DFT results

Calculations on Mn incorporated on the La sublattice (Mn_La) in A-La2O3 (spin-polarized, total moment 2 μB at charge state +2 and 3 μB at charge state +1) with HISS (remark: one charge is never the lowest (negative U); the carrier changes its orbital on the way; such barriers missed their lab check, and real ones can be far lower) yield a Marcus-theory energy barrier to electron capture, initial charge +2 of 1.10 eV.

Calculations on wurtzite AlN with Mg on 12.5% of the cation sites and Zr on 12.5% of the cation sites, with the dopants confined to every second basal plane (stress-free, Al36Mg6Zr6N48 cell) with r2SCAN+rVV10 yield an average volume per cation of 22.44 Å3, a c/a of 1.584 and a mean u parameter of 0.3849.

Calculations on WZ AlN(0001) between (0001)-oriented hafnium plates with no voltage across them (8 cation planes thick, hcp Hf strained to fit the film, single domain, at the interface that the polarization points toward) with r2SCAN+rVV10 (remark: not checked against measurements; an interface reacted) yield a N_contacts/A for Al(film)–Hf(electrode) of 36.0 per nm², a shortest distance from a film aluminum atom to an electrode hafnium atom of 3.02 angstrom and a mean interfacial bond length between film Al and electrode Hf of 3.02 angstrom.

Calculations on the aqueous reaction H2O + Si(OH)2(NHSiH3)(OP(O)(OH)2) → SiH3(NH2) + Si(OH)3(OP(O)(OH)2) (undissociated molecules at 1 mol/L in pure water, no explicit solvent) with ωB97M-V/C-PCM//B3LYP-D4 (remark: checked against only a few measurements) yield a free-energy change ΔG from reactants to products at 25 °C of -39.6 kJ mol⁻¹.

With r2SCAN+rVV10//rev-vdW-DF2, we obtain for the SiCl2/W(110) adsorption system (remark: the same calculation in rev-vdW-DF2 missed its lab check; some starts fell apart, so it may be short-lived) an E_ads (negative if bound) of -3.59 eV and an energy of formation from HCl(g), SiH4(g) and H2(g) of -3.51 eV.

Calculations on gaseous GeH3(SH) (name: (sulfanyl)germane) with ωB97M-V without VV10//ωB97X-D3(BJ) yield a net dipole moment of 1.27 D.

With scalar-relativistic MP2, we obtain for a free pair of neutral bromine and zirconium atoms (zero of energy at infinitely separated atoms, lowest electronic state obtained) (remark: not checked against measurements; less sure, as one determinant describes the pair poorly) an interatomic potential at 2 Å of -1.731 eV and an interatomic potential at 2.2 Å of -3.618 eV.

With DFT (r2SCAN), we obtain for an O–P defect pair (O_i–P_Ge) in Ge-I (charge-state-specific ground-state geometry) a V_rel (q = +1, E_F = VBM) of 10.4 Å3, a ΔV_rel (q = +1, E_F = E_C) of 17.9 Å3, a biaxial strain coefficient of the defect formation energy ((001) plane, tensile positive), lowest value over all orientations, charge state +1, Fermi energy at the valence-band edge of -67 meV/%, a largest (most positive) strain derivative of the formation energy among defect orientations, (001) biaxial tension, charge state +1, Fermi level at the valence band maximum of -58 meV/%, a rate of change of the formation energy with uniaxial-stress tensile strain along [110], q = +1, Fermi energy at the valence band edge, lowest value over orientations of -80 meV/% and a max. dE_f/dε over orientations (uniaxial stress ∥ [110], tensile ε > 0, q = +1, E_F = E_VBM) of 15 meV/%.